Simulation summary

AgCl3Fe (C2/m, no. 12) by r2SCAN+U+rVV10 -> magnetic moment 0.00 Bohr magnetons per atom
BiInO6Ru (P-31c, no. 163) by r2SCAN -> Bader partial charge averaged over Bi sites 2.23 e, Bader partial charge averaged over In sites 2.00 e, Bader partial charge averaged over Ru sites 2.16 e, Bader partial charge averaged over O sites -1.07 e
AuNb2 (Fmmm, no. 69) by r2SCAN -> interband imaginary permittivity ε″ at 3 eV 16, interband imaginary permittivity ε″ at 5 eV 12
CoSe3Sn (P21/m, no. 11) by r2SCAN+rVV10 -> density of states at the Fermi level 0.32 per eV per atom
TaOSe (P21/c) by r2SCAN+rVV10 -> electron effective mass in a direction tilted 10 degrees from the c axis 0.31 m0, b-axis electron effective mass 0.39 m0, me* at 10° from the (100) plane normal 1.6 m0
C20H20S2 (P-1, no. 2) by r2SCAN+rVV10 -> B/G 2.90, compressional wave velocity 3.50 km s⁻¹, shear sound velocity 1.70 km s⁻¹, average sound velocity 1.91 km s⁻¹, Debye temperature (ΘD) 270 K, minimum lattice thermal conductivity 0.87 W/mK
O6TiY2Zn (P21/c, no. 14) by HSE06 -> calculated band-gap energy 4.82 eV
Au4MnZr (P4/mmm, no. 123) by r2SCAN -> unscreened Drude ħω_p 4.36 eV, minimum principal-axis bare plasma energy ħω_p,min 4.21 eV, lowest plasmon energy ħω_pl 11.06 eV, solar energy absorption of an opaque layer 47 %, visible light transmittance of a 10 nm film 28 %, width of the hyperbolic region 0.00 eV
CuFeLaO6Zn (Pc, no. 7) by HSE06 -> calculated direct band gap 1.20 eV
AlTc2 (I4/mmm, no. 139) by r2SCAN (remark: metallic, and in good metals electrons carry most of the heat) -> B/G 1.84, compressional wave velocity 6.90 km s⁻¹, shear sound velocity 3.87 km s⁻¹, average sound velocity 4.31 km s⁻¹, Debye temperature (ΘD) 534 K, minimum lattice thermal conductivity 1.4 W/mK
tetragonal yttrium niobate (I41/a, no. 88) by r2SCAN -> electron effective mass in the ab plane 2.1 m0, electron effective mass along c 28 m0
Ga3IrLa2Pt4 (P-4m2, no. 115) by r2SCAN -> width of the hyperbolic region 0.00 eV, average interband contribution to Im(ε) in the 800–2500 nm range 39
CsF6Rb2Y (C2/m, no. 12) by r2SCAN -> ΔEf -3.54 eV per atom
MoPt2-type CrNi2 (Immm) by r2SCAN -> closest Cr–Ni contact distance 2.47 Å
Cs2F6MnZn (Fm-3m, no. 225) by r2SCAN+U -> Néel temperature 1.4 K, mean-field critical temperature 3.7 K, Weiss temperature -11 K, energy width of the spin-wave spectrum 0.76 meV, largest spin-wave velocity 0.49 km s⁻¹, magnon velocity (minimum) 0.07 km s⁻¹
Ir3Ni (C2/m, no. 12) by r2SCAN -> abs. cross section per particle volume (small sphere in water, 400–700 nm) 7.9 μm²/μm³, abs. cross section per particle volume (small sphere in water, 700–1350 nm) 1.8 μm²/μm³